## Nb6Si3S3TeSe2 (space group P31m)
SCAN+rVV10 results
remark: doubtful: it includes the strain energy of another functional's geometry
enthalpy of mixing ΔH_mix from the P3m1 end members Nb2SiSTe and Nb2SiSSe: 1.447 meV atom⁻¹